Computed values

r2SCAN meta-GGA run on orthorhombic Ni6CuIn2Au3 (Pmm2) (remark: doubtful: it includes the strain energy of another functional's geometry) finished: energy of mixing from Ni6CuIn5 and Ni6CuAu5 in the Pmm2 structure = -21.45 meV/atom